We ran r2SCAN meta-GGA on LaAuSn (F-43m) and found that its elastic constant (C11) is 128 GPa, its elastic constant (C12) is 49.1 GPa and its elastic constant (C44) is 25.6 GPa. When tetragonal Al5 Au1 Te8 (P4̄2m, tetragonal) (600 K) is calculated with r2SCAN+rVV10, the lattice thermal conductivity is 0.62 W/(m K), the isotopically pure lattice thermal conductivity is 0.62 W/(m K), the lattice thermal conductivity in 100 nm grains is 0.56 W/(m K), the lattice thermal diffusivity is 0.47 mm²/s, the isochoric heat capacity is 1.32 MJ/(m³ K) and the heat capacity weighted anharmonic linewidth percent of frequency is 7.0.